r2SCAN + SOC gives monoclinic AgAuTeSe3 (space group P21/m, No. 11) (remark: The undoped crystal's own electrons and holes change the coefficient by 10 μV/K or more up to 10¹⁹ per cm³ at 300 K, up to 10²⁰ at 600 K and up to 10²⁰ at 900 K, and the second set's often at heavier doping and lower temperature too. Those values hang on the overlap, and on giving electrons and holes the same relaxation time. r2SCAN can close a real gap. HSE06 gives these bands a gap of 0.28 eV) an intrinsic Seebeck coefficient at 600 K with DOS scattering of 5 uV/K.

r2SCAN + SOC predicts that orthorhombic ScSnSe3 (space group Cmc21, No. 36) (remark: The undoped crystal's own electrons and holes change the coefficient by 10 μV/K or more up to 10²¹ per cm³ at 300 K, up to 10²¹ at 600 K and up to 10²¹ at 900 K, and the second set's often at heavier doping and lower temperature too. Those values, of which some even have their sign reversed, hang on the overlap, and on giving electrons and holes the same relaxation time. r2SCAN can close a real gap. HSE06 gives these bands no gap) has an intrinsic Seebeck coefficient at room temperature with DOS scattering of 0 uV/K, an intrinsic Seebeck coefficient at 600 K with DOS scattering of -1 uV/K and an intrinsic Seebeck coefficient at 900 K with DOS scattering of -4 uV/K.

HSE06 + SOC predicts that rhombohedral Bi8Te9 (space group R-3m, No. 166) has an intrinsic Seebeck coefficient at room temperature with DOS scattering of 8 uV/K.

HSE06 + SOC gives hexagonal Na3Bi (space group P63/mmc, No. 194) an intrinsic Seebeck coefficient at room temperature with DOS scattering of -105 uV/K.

r2SCAN + SOC gives monoclinic TeSe2O6 (space group P21/c, No. 14) an intrinsic Seebeck coefficient at 900 K with DOS scattering of -261 uV/K.

HSE06 + SOC gives tetragonal MgHg4S5 (space group I-4m2, No. 119) an intrinsic Seebeck coefficient at 600 K with DOS scattering of -767 uV/K and an intrinsic Seebeck coefficient at 900 K with DOS scattering of -500 uV/K.

r2SCAN + SOC predicts that Y3WB7 (space group Cmcm) (remark: The undoped crystal's own electrons and holes change the coefficient by 10 μV/K or more up to 10²¹ per cm³ at 300 K, up to 10²¹ at 600 K and up to 10²¹ at 900 K, and the second set's often at heavier doping and lower temperature too. Those values, of which some even have their sign reversed, hang on the overlap, and on giving electrons and holes the same relaxation time. r2SCAN can close a real gap. HSE06 gives these bands no gap) has an intrinsic Seebeck coefficient at room temperature with DOS scattering of 6 uV/K, an intrinsic Seebeck coefficient at 600 K with DOS scattering of 3 uV/K and an intrinsic Seebeck coefficient at 900 K with DOS scattering of -3 uV/K.

HSE06 + SOC gives monoclinic FePS (space group P21/c, No. 14) an intrinsic Seebeck coefficient at 600 K with DOS scattering of 843 uV/K and an intrinsic Seebeck coefficient at 900 K with DOS scattering of 501 uV/K.

r2SCAN + SOC gives RbCu2TaTe4 (space group Ama2) (remark: The undoped crystal's own electrons and holes change the coefficient by 10 μV/K or more up to 10¹⁸ per cm³ at 900 K, and the second set's often at heavier doping and lower temperature too. Those values hang on the gap, and on giving electrons and holes the same relaxation time. r2SCAN usually makes a gap too narrow. HSE06 gives these bands a gap of 1.70 eV) an intrinsic Seebeck coefficient at 600 K with DOS scattering of 951 uV/K.

HSE06 + SOC predicts that triclinic AsTeSe2 (space group P1, No. 1) has an intrinsic Seebeck coefficient at 600 K with DOS scattering of -16 uV/K.

r2SCAN + SOC predicts that IrS2 (space group Pnma) (remark: The undoped crystal's own electrons and holes change the coefficient by 10 μV/K or more up to 10¹⁸ per cm³ at 600 K and up to 10²⁰ at 900 K, and the second set's often at heavier doping and lower temperature too. Those values hang on the gap, and on giving electrons and holes the same relaxation time. r2SCAN usually makes a gap too narrow. HSE06 gives these bands a gap of 1.11 eV) has an intrinsic Seebeck coefficient at room temperature with DOS scattering of -304 uV/K, an intrinsic Seebeck coefficient at 600 K with DOS scattering of -15 uV/K and an intrinsic Seebeck coefficient at 900 K with DOS scattering of 81 uV/K.

HSE06 + SOC predicts that β-Ca3N2 has an intrinsic Seebeck coefficient at 900 K with DOS scattering of -893 uV/K.